DFT results

A freestanding 0.75 nm (110) film of cobalt disilicide (CoSi$_2$) (Fm-3m) (4 atomic layers, with 5 N atoms/nm² adsorbed in an ordered layer on the top face) was studied in PBEsol on rescaled r²SCAN geometries (remark: not checked against measurements), where its adsorption energy per N atom (against ½ N2, negative if bound, without zero-point energy) equals -0.04 eV.
A free-standing 0.99 nm thick (110) film of CuAl2 (I4/mcm) (9 atomic layers, both faces Al-terminated and cut 1.35 Å above the next Al layer, with 4.9 N atoms/nm² adsorbed in an ordered layer on the top face) was studied in PBEsol on rescaled r²SCAN geometries (remark: not checked against measurements), where its adsorption energy per N atom (against ½ N2, negative if bound, without zero-point energy) equals -0.85 eV.
Within r2SCAN, a freestanding 0.59 nm (001) film of niobium arsenide (NbAs) (I4$_1$md) (4 atomic layers, unlike faces with the top one Nb-terminated, with 8.3 N atoms/nm² adsorbed in an ordered layer on the top face) (remark: not checked against measurements; for the clean film: magnetic here, unlike the bulk, perhaps spuriously) is found to have an adsorption energy per N atom (against ½ N2, negative if bound, without zero-point energy) of -0.65 eV.
Within r²SCAN on rescaled PBEsol geometries, a freestanding 1.2 nm (110) film of cobalt aluminide (CoAl) (Pm-3m) (6 atomic layers, with 8.9 N atoms/nm² adsorbed in an ordered layer on the top face) (remark: not checked against measurements) is found to have an adsorption energy per N atom (against ½ N2, negative if bound, without zero-point energy) of 0.25 eV.
Within RPBE on rescaled r²SCAN geometries, a free-standing 0.84 nm thick (001) film of NiSi (Pnma) (12 atomic layers, both faces Si-terminated and cut 0.59 Å above the next Ni layer, with 5.9 N atoms/nm² adsorbed in an ordered layer on the top face) (remark: not checked against measurements) is found to have an adsorption energy per N atom (against ½ N2, negative if bound, without zero-point energy) of 0.24 eV.
Within r2SCAN, a free-standing 1.78 nm thick (111) film of Ir (Fm-3m) (8 atomic layers, with 7.8 N atoms/nm² adsorbed in an ordered layer on the top face) (remark: not checked against measurements; the adsorbed layer is unstable against desorbing as molecules) is found to have an adsorption energy per N atom (against ½ N2, negative if bound, without zero-point energy) of 0.25 eV.
Within PBEsol on rescaled r²SCAN geometries, a freestanding 0.72 nm (0001) film of tantalum nitride (TaN) (P-6m2) (5 atomic layers, both faces Ta-terminated, with 6.7 N atoms/nm² adsorbed in an ordered layer on the top face) (remark: not checked against measurements) is found to have an adsorption energy per N atom (against ½ N2, negative if bound, without zero-point energy) of -2.52 eV.
Within PBEsol on rescaled r²SCAN geometries, a free-standing 0.72 nm thick (110) film of Al3Sc (Pm-3m) (5 atomic layers, both faces Al-terminated, with 4.2 N atoms/nm² adsorbed in an ordered layer on the top face) (remark: not checked against measurements) is found to have an adsorption energy per N atom (against ½ N2, negative if bound, without zero-point energy) of -1.32 eV.
A freestanding 1.86 nm (111) film of copper (Cu) (Fm-3m) (9 atomic layers, with 9 N atoms/nm² adsorbed in an ordered layer on the top face) was studied in PBEsol on rescaled r²SCAN geometries (remark: not checked against measurements), where its adsorption energy per N atom (against ½ N2, negative if bound, without zero-point energy) equals 1.76 eV.
A free-standing 0.64 nm thick (001) film of TiSi2 (Fddd) (with a the shortest axis and c the longest, 3 atomic layers, with 5.1 N atoms/nm² adsorbed in an ordered layer on the top face) was studied in RPBE on rescaled r²SCAN geometries (remark: not checked against measurements), where its adsorption energy per N atom (against ½ N2, negative if bound, without zero-point energy) equals -1.10 eV.
Within PBEsol on rescaled r²SCAN geometries, a freestanding 2.9 nm (110) film of molybdenum (Mo) (Im-3m) (13 atomic layers, with 7.1 N atoms/nm² adsorbed in an ordered layer on the top face) (remark: not checked against measurements) is found to have an adsorption energy per N atom (against ½ N2, negative if bound, without zero-point energy) of -1.72 eV.
Within r2SCAN, a freestanding 0.78 nm (111) film of ruthenium aluminide (RuAl) (Pm-3m) (9 atomic layers, both faces Al-terminated, with 6.5 N atoms/nm² adsorbed in an ordered layer on the top face) (remark: not checked against measurements; the adsorbed layer is unstable against desorbing as molecules) is found to have an adsorption energy per N atom (against ½ N2, negative if bound, without zero-point energy) of 0.07 eV.
A freestanding 0.69 nm (111) film of aluminum (Al) (Fm-3m) (3 atomic layers, with 7.3 N atoms/nm² adsorbed in an ordered layer on the top face) was studied in r2SCAN (remark: not checked against measurements), where its adsorption energy per N atom (against ½ N2, negative if bound, without zero-point energy) equals -1.28 eV.
Within PBEsol on rescaled r²SCAN geometries, a freestanding 1.1 nm (111) film of rhodium (Rh) (Fm-3m) (5 atomic layers, with 8 N atoms/nm² adsorbed in an ordered layer on the top face) (remark: not checked against measurements) is found to have an adsorption energy per N atom (against ½ N2, negative if bound, without zero-point energy) of -0.18 eV.
A freestanding 1.07 nm (111) film of nickel monoaluminide (NiAl) (Pm-3m) (13 atomic layers, both faces Al-terminated, with 7.1 N atoms/nm² adsorbed in an ordered layer on the top face) was studied in RPBE on rescaled r²SCAN geometries (remark: not checked against measurements), where its adsorption energy per N atom (against ½ N2, negative if bound, without zero-point energy) equals 0.22 eV.
A freestanding 1.06 nm (110) film of IrAl (Pm-3m) (5 atomic layers, with 7.9 N atoms/nm² adsorbed in an ordered layer on the top face) was studied in RPBE on rescaled r²SCAN geometries (remark: not checked against measurements), where its adsorption energy per N atom (against ½ N2, negative if bound, without zero-point energy) equals 0.86 eV.